DFT results

At the DFT (r2SCAN) level, the Sn6S2SeTe3 (010) surface (space group C2/m) (thickness t = 12.9 Å) shows a ⟨d_NN⟩ of 2.764 Å, a geometric slab thickness excluding atomic radii of 11.37 Å and a shortest interatomic distance of 2.657 Å.
At the hybrid DFT (HSE06) level, Na on the In site in Bi2Te3-type In2Te3 (1-in-14 replacement) (remark: doubtful: the cells may differ in a second way, such as a distortion that only some of them made, so their differences needn't come from the stated change) shows an average DOS within approximately ±0.4 eV of the Fermi level of 0.312 states/eV per atom.
At the hybrid DFT (HSE06) level, I on the Se site (3-fold site) in a sheet of ordered BiSbSe1.5Te1.5 (1-in-6 replacement) (remark: doubtful) shows a vacuum work function of 4.43 eV.
According to hybrid DFT (HSE06), TaWMo5 (space group I4mm) has an average DOS within approximately ±0.4 eV of the Fermi level of 0.342 states/eV per atom.